crystal, space group, functional, E_form [eV per atom]
ScZn2, P6/mmm, DFT-PBEsol, -0.4
CuAl2Ru2, P4/m, DFT-PBEsol, -0.4